## LiHoW₂O₈ (#13)
r2SCAN shifted to the HSE06 gap results
refractive index nb at 589 nm: 2.08
principal refractive index at 589 nm (axis close to the bc-plane normal): 2.11
index of refraction at 589 nm for light polarized 9° from the c-axis: 2.19

## InGa₃Bi (#12)
DFT (r2SCAN) results
resistivity–mean free path product along the worst axis: 21.5 ×10⁻¹⁶ Ω m²

## C17H16ClN3O2 (P-1)
r2SCAN+rVV10 shifted to the HSE06 gap results
calculated excess of the optical onset over the energy gap: 0.03 eV
direct-transition absorption onset at α = 10 × 10⁴ cm⁻¹: 2.86 eV
direct-transition absorption coefficient α(589 nm): 0.00 per μm
theoretical maximum power conversion efficiency of a 0.5 μm thick solar cell from direct absorption: 5.9 %

## Ba₂CdAsP (#36)
hybrid DFT (HSE06) results
calculated VBM–CBM gap: 1.29 eV

## RhIrPt₆ (#12)
DFT (r2SCAN) results
abs(m_spin) on Rh (SOC): 0.73 Bohr magnetons
abs(m_spin) on Ir (SOC): 0.33 Bohr magnetons
total spin magnetic moment with spin-orbit coupling: 2.14 μB per formula unit

## Nb₂V₄C₃P₃ (#15)
DFT (r2SCAN) results
resistivity–mean free path product along the worst axis: 16.1 ×10⁻¹⁶ Ω m²

## Cm(BF₄)₃ (#176)
DFT (r2SCAN) results
distance to the convex hull: 0.0 meV/atom
crystal binding energy relative to isolated atoms: 5.43 eV/atom
density: 4.16 g cm⁻³
net magnetic moment: 7 μB per formula unit
ΔEf with SOC: -3.361 eV/atom

## SrMg6In6 (Immm)
DFT (r2SCAN) results
5s orbital population per In atom (occupied states): 1.5
centre of gravity of the occupied In 5s states with respect to the Fermi energy: -5.26 eV
5p orbital population per In atom (occupied states): 2.7
centre of gravity of the occupied In 5p states with respect to the Fermi energy: -2.50 eV

## La2Ni8Sb (Amm2)
DFT (r2SCAN) results
magnitude of e²qQ/h at the Sb site: 15.4 MHz
highest Sb NQR frequency: 4.48 MHz

## SrIr₃Zn₂ (#191)
DFT (r2SCAN) results
plasma frequency: 3.85 eV
Fermi-surface rms average of vF: 3.34 ×10⁵ m/s
interconnect figure of merit ρλ: 13.4 ×10⁻¹⁶ Ω m²
lowest Drude plasma frequency: 3.76 eV
largest principal plasma frequency: 4.04 eV
ρλ product along the best axis: 12.9 ×10⁻¹⁶ Ω m²

## Sb2TeS2 (R3m)
r2SCAN+rVV10 results
band-gap shift per unit pressure: -96.0 meV/GPa
calculated change in band gap per unit volumetric strain: 3.15 eV
calculated dE_g^dir/d ln V: 3.20 eV
incompressibility K: 32.8 GPa

## ScZrPd (#99)
DFT (r2SCAN) results
remark: metallic, and in good metals electrons carry most of the heat
Pugh ratio (K/G): 2.70
compressional wave velocity: 4.75 km/s
transverse wave speed cT: 2.37 km/s
average sound speed v_avg: 2.66 km/s
θD: 292 K
minimum lattice thermal conductivity κ_min: 0.72 W m⁻¹ K⁻¹

## Sc₃Mg₂Cu₂ (#65)
DFT (r2SCAN) results
3d-projected local density of states at the Fermi level per eV per scandium atom: 1.38
3d-projected local density of states at the Fermi level per eV per copper atom: 0.081

## Ba₂SrMg₂In₂ (#166)
DFT (r2SCAN) results
ε2 at 3 eV excluding the intraband (Drude) term: 11
ε2 at 5 eV excluding the intraband (Drude) term: 2.5

## Sc₅BSe₄ (#87)
DFT (r2SCAN) results
width of the photon-energy range with hyperbolic dispersion: 0.00 eV
interband ε2 averaged over 800–2500 nm: 3.7

## Cu₂ZrTeS₂ (#12)
r2SCAN shifted to the HSE06 gap results
long-wavelength index of refraction: 3.41
high-frequency relative permittivity: 11.6
refractive index at a wavelength of 589 nm: 3.77
long-wavelength birefringence: 0.516
birefringence at 589 nm: 0.870
direct-transition absorption onset at α = 1 × 10⁴ cm⁻¹: 0.89 eV